Computed values

Formula, Case, Functional, Remark, ΔEB(Ge 2p) relative to the perfect crystal [eV], Initial-state Ge 2p binding-energy shift with respect to the pristine crystal [eV], Final-state contribution to the Ge 2p core-level shift relative to the perfect crystal [eV]
diamond-cubic Ge, "defect pair of a Sb substitutional and interstitial F, at the measured lattice, charge 0, atom: Ge with 3 Ge at 2.43 to 2.46 Å, 1 Sb at 2.62 Å and 1 F at 2.92 Å, 2.6 Å from the defect", r²SCAN ΔSCF, such values missed their lab check; one k-point can split like atoms by about 0.3 eV, 0.09, 0.11, -0.02